Calculated properties

r2SCAN meta-GGA run on CeRhAs(101) surface in Pnma, orthorhombic, outermost layer As, subsurface Rh finished: surface energy = 1.01 J/m^2
r2SCAN meta-GGA run on NZP-type calcium zirconium phosphate(01-12) surface, outermost layer P, subsurface O finished: filled surface-state level above Ev = 0.81 eV, E_CBM − ESS (lowest unoccupied surface state) = 0.35 eV, half the trace of the surface stress tensor (tensile positive) = 0.6 N/m
r2SCAN meta-GGA run on BiSc6S4(100) surface in Cmcm, orthorhombic, outermost layer BiSc6S4, subsurface BiSc6S4 finished: E_vac − EF = 3.08 eV
r²SCAN+U run on MnSc2SnO6(01-12) surface in R3, rhombohedral, outermost layer 2 O, subsurface Mn, from the bulk band edges finished: EA = 2.58 eV
r²SCAN+rVV10 with HSE06 band edges run on BiScTe3 in R3m, N on Te's site, site 3a at 0 0 0.82, in the growth that favours it most finished: formation energy in the 0 charge state with the Fermi level at the valence band maximum = 1.72 eV, formation energy in the -1 charge state with the Fermi level at the valence band maximum = 1.73 eV
r²SCAN+rVV10 run on SrCa2Bi2(0001) surface in P-3m1, trigonal, outermost layer Ca, subsurface Bi finished: surface energy = 0.56 J/m^2
r²SCAN with HSE06 band edges run on titanite-type CaAlTaO5, Li_{Ca} center finished: full width at half maximum of the emission band at 300 K for electron capture at charge 0 = 0.79 eV
r²SCAN with HSE06 band edges run on Ca2HfZrO6 in P21/c, monoclinic, Al_{Zr} center finished: full width at half maximum of the emission band at 300 K for electron capture at charge 0 = 0.71 eV
r²SCAN with HSE06 band edges run on alpha-cadmium diphosphide, Si_{P} center, Wyckoff position 4a at (0.12, 0.44, 0.35), chemical potentials most favourable to the defect finished: formation energy with the Fermi level at midgap = 1.17 eV
HSE06 hybrid DFT run on K3NpO4(OH)2·2H2O in P21/c, (010) surface, ending in H over KO, from the bulk band edges finished: ionization energy = 6.02 eV
HSE06 hybrid DFT run on Ca3V2O8 in C2/m, (001) surface, ending in Ca over 3 O, from the bulk band edges finished: EA = 0.15 eV
r2SCAN meta-GGA run on CeAg2Ge2(101) surface in I4/mmm, tetragonal, outermost layer half a layer of Ce, subsurface Ag finished: half the trace of the surface stress tensor (tensile positive) = 0.3 N/m